Computed values

Task: estimate the ωB97X-D3(BJ) result for Nb((CH3)3CN)(N(CH3)2)3 + CH3OH → Nb((CH3)3CNH)(N(CH3)2)3(CH3O) (addition, gas phase).
Answer: Hirshfeld charge of Nb in the first reactant 0.78 e, bond distance d(H–O) (reactant 2, reacting bond) 0.96 Å and second-reactant Mayer bond order for the H–O bond that undergoes reaction 0.98